[Cd(C2H3O2)(H2O)6]⁺ cation in water, pentagonal bipyramidal, singlet, ligand bound by 1 carboxyl O; ligand, in any protonation state: acetate by ωB97M-V/SMD//B3LYP-D4 with no outer waters => Wiberg bond order between cadmium and the coordinated carboxyl oxygen 0.15, smallest WBI between Cd and a coordinated water molecule 0.07, Cd–H₂O Wiberg bond order (highest value) 0.11